compound	space group	system	theory	remark	result
iron boride (FeB2)	Pmmn, #59	-	vdW-DF	-	electronic DOS in a window of about ±0.2 eV centered on the Fermi energy 0.295 states/eV per atom
Br	I4/mmm, #139	-	rev-vdW-DF2	doubtful	c-axis length 6.940 Å
tantalum boride (TaB)	Cmcm, #63	under biaxial strain of -0.5% in the (001) plane	r2SCAN	-	maximum first-shell bond length around tantalum 2.545 Å; lattice strain perpendicular to the (001) planes 0.286 %
Hf3Ir2PdGaAl2	Amm2, #38	-	r2SCAN	-	cell volume per atom 16.9 Å^3/atom
cerium ruthenium aluminum carbide (Ce2Ru2Al2C)	C2/m, #12	under uniaxial strain of -1.5% in the [100] direction, other dimensions fixed	r2SCAN	doubtful: the cells may be in different spin or electronic states, so their differences needn't come from the stated change	electronic DOS in a window of about ±0.2 eV centered on the Fermi energy 1.106 states/eV per atom; spin polarization near E_F 50.86 %; maximum atom-resolved spin moment 0.694 μB
Al6BAs7	R3m, #160	under biaxial strain of +2.25% in the (0001) plane	HSE06	-	calculated E_g (direct) 0.903 eV; strain-induced change in total energy 11.56 meV atom⁻¹; avg. in-plane stress (+ = tension) 3.647 GPa
intermetallic Ru2CoPtNi2	P4mm, #99	-	PBEsol	-	total magnetic moment per atom 0.19 μB per atom
scandium titanium nitride (Sc3Ti5N8)	R-3m, #166	+2% [1-100] uniaxial strain	PBEsol	-	electronic DOS in a window of about ±0.4 eV centered on the Fermi energy 0.350 states/eV per atom; strain-induced change in total energy 5.228 meV atom⁻¹; uniaxial stress σ (positive in tension) 8.550 GPa
MnPS3	C2/m	-	LDA	-	total magnetic moment per atom 0.00 μB per atom
intermetallic Hf3TiIr6	Amm2, #38	-	PET-OMat-S (machine-learned potential)	-	formation energy from the elements -0.68 eV atom⁻¹
Na2MnSiSe4	P-4, #81	under biaxial strain of +1% in the (100) plane	optB88-vdW	-	calculated E_g (direct) 1.270 eV
calcium molybdenum oxide (Ca2MoO5)	C2, #5	-2.25% (001) biaxial strain, out-of-plane dimension fixed	SevenNet-0 (machine-learned potential)	-	strain-induced change in total energy 7.478 meV atom⁻¹; avg. in-plane stress (+ = tension) -3.550 GPa
IrAsO4	C2/c, #15	-	PBEsol	-	formation energy from the elements -0.96 eV atom⁻¹
intermetallic Ni7Pd2	P-62m, #189	-	PBEsol	-	cell volume per atom 11.6 Å^3/atom
Nb3Ir3Ge2Si	P-62m, #189	-	mBEEF	-	electronic DOS in a window of about ±0.2 eV centered on the Fermi energy 0.826 states/eV per atom
L12 NbCo3	-	-	PBEsol	-	cell volume per atom 11.5 Å^3/atom